First-principles data

According to rev-vdW-DF2//r2SCAN+rVV10, the reaction Si-H* + Zr(NEtMe)4 → Si-Zr(NEtMe)3* + HNEtMe (ligand exchange on a hydrogen-ended surface) on Si(100)-(2×1) with a monolayer of hydrogen (one H on every dimerized Si) (1.18 nm² cell) (remark: not checked against measurements; the saddle covers only part of the step) has an overall barrier (largest rise from any state to a later one, desorption included) of 0.54 eV.

At the rev-vdW-DF2 level, inward diffusion of Cl into Si-terminated hexagonal MoSi2(10-11) (1.4 Cl atoms/nm², from its most stable site on the surface to that up to 2.15 Å deep) (remark: not checked against measurements; a lower route may have been missed; the saddle leads to a state with a displaced host atom) shows an overall barrier (without zero-point energy) of 7.59 eV, a zero-point correction to the barrier of 0.02 eV and a rate prefactor (300 °C) of 1.2e+12 s⁻¹.

At the RPBE//r2SCAN+rVV10 level, the reaction O-Sb(OEt)2* + Sb(SiMe3)3 → O-Sb(OEt)(Sb(SiMe3)2)* + SiMe3(OEt) (ligand swap with a co-reactant; following O-H* + Sb(OEt)3 → O-Sb(OEt)2* + EtOH; the grafted Sb is bonded to one O of the surface) on α-cristobalite SiO2(101) with 4.9 single silanols per nm² (1.63 nm² cell) (remark: not checked against measurements; includes a rearrangement after desorption) shows an overall barrier (largest rise from any state to a later one, desorption included) of 2.19 eV.

At the BEEF-vdW on rescaled rev-vdW-DF2 geometries level, migration of the F atom deeper into PtSi at its Si-terminated (011) surface (axes b < a < c, 1.3 F atoms/nm², from its most stable site up to 2.37 Å deep to that 2.37 to 4.73 Å deep) (remark: not checked against measurements) shows an overall barrier (without zero-point energy) of 1.82 eV.

At the r2SCAN+rVV10 on rescaled rev-vdW-DF2 geometries level, outward diffusion of N at the Rh(100) surface (the most weakly bound atom of an adsorbed layer of 5.2 N atoms/nm² (3 per cell), with the others left on the surface, from its most stable site 2.15 to 4.3 Å deep to that up to 2.15 Å deep) (remark: not checked against measurements) shows an overall barrier (without zero-point energy) of 1.16 eV.

According to rev-vdW-DF2//r2SCAN+rVV10, the ligand transfer F* + SiI4 → I* + SiFI3, which hands I to a top Hf atom (originally bonded to 6 F) on HfF4(100) surface (1.52 nm² cell) (remark: r2SCAN+rVV10 missed its lab check on barriers; the product has a lower form) has an overall barrier (largest rise from any state to a later one, desorption included) of 0.99 eV.